monoclinic hafnium dioxide (P2_1/c, no. 14), Hf-site La paired with O-site S, ground-state structure at each charge state q / HSE06 (remark: not checked against measurements) / lowest principal value of the elastic dipole (positive if it expands the crystal) (charge -1, Fermi level at the valence band top) 10.2 eV / middle principal value of the elastic dipole (positive if it expands the crystal) (charge -1, Fermi level at the valence band top) 28.7 eV / highest principal value of the elastic dipole (positive if it expands the crystal) (charge -1, Fermi level at the valence band top) 40.7 eV